Computed values

formula; space group; functional; result
UTa3O10; Fddd; r²SCAN+U; magnetic moment on the uranium atom 0.78 μ_B
Ba2AmS6; P42/nmc; r²SCAN+rVV10; magnetic moment on the americium atom 5.51 μ_B
K3Mn2I8; R-3m; r²SCAN+U+rVV10; magnetic moment on the manganese atom 4.38 μ_B
V6FeRu; Cmmm; r²SCAN; "magnetic moment on the iron atom 1.40 μ_B; magnetic moment on the ruthenium atom 0.14 μ_B"
FeNiRh6; P4/mmm; r²SCAN; "magnetic moment on the iron atom 3.37 μ_B; magnetic moment on the nickel atom 1.03 μ_B"
CoNiPt6; P4/mmm; r²SCAN; "magnetic moment on the cobalt atom 2.29 μ_B; magnetic moment on the nickel atom 0.95 μ_B"
HfVFe4; F-43m; r²SCAN; "magnetic moment on the hafnium atom -0.40 μ_B; magnetic moment on the vanadium atom -2.18 μ_B; magnetic moment on the iron atom 2.48 μ_B"
Sc4BiSb2; I-42d; r²SCAN; "magnetic moment on the scandium atom 0.49 μ_B; magnetic moment on the bismuth atom -0.05 μ_B; magnetic moment on the antimony atom -0.06 μ_B"
FeCoRh; I4mm; r²SCAN; "magnetic moment on the iron atom 3.17 μ_B; magnetic moment on the cobalt atom 2.09 μ_B; magnetic moment on the rhodium atom 0.96 μ_B"
EuThGe2O7; C2; r²SCAN; magnetic moment on the europium atom 6.70 μ_B
C10H12CuN4O6S2; P-1; r²SCAN+rVV10; magnetic moment on the copper atom 0.66 μ_B
CsReH2Br8; C2/m; r²SCAN+rVV10; magnetic moment on the rhenium atom 1.42 μ_B
CsCeVS4; P21/m; r²SCAN+rVV10; "magnetic moment on the cerium atom 0.98 μ_B; magnetic moment on the vanadium atom 0.85 μ_B"
MnNi6Rh5; Immm; r²SCAN; magnetic moment on the manganese atom 3.74 μ_B
MnNi12In3; P4/mmm; r²SCAN; magnetic moment on the manganese atom 3.56 μ_B
Sc2TaCo5B2; P4/mbm; r²SCAN; magnetic moment on the boron atom -0.02 μ_B